Calculated properties

At the PBEsol level, AgPdH3 [P63/mmc] shows a formation energy per atom of 0.10 eV/atom.
According to WC, the lanthanum copper nitride La3CuN [P4/mmm, no. 123] has a formation energy per atom of -0.64 eV/atom.
At the SCAN level, the lithium vanadium oxide Li3VO4 [C2/m, no. 12] (remark: doubtful: it includes the strain energy of another functional's geometry) shows a formation energy per atom of -2.45 eV/atom.
At the r2SCAN level, MgScGa [P63/mmc] shows a formation energy per atom of -0.49 eV/atom.
At the HSE06 level, intermetallic PtZn2Cu [Cmmm, no. 65] shows a formation energy per atom of -0.43 eV/atom.
According to OFR2, intermetallic WSn2 [I4/mcm, no. 140] has a formation energy per atom of 0.20 eV/atom.
At the SevenNet-0 (machine-learned potential) level, LiLa2CuO2S2 [P-4m2] shows a formation energy per atom of -2.29 eV/atom.
At the PET-OMat-S (machine-learned potential) level, B3As2Bi [P3m1, no. 156] shows a formation energy per atom of 0.40 eV/atom.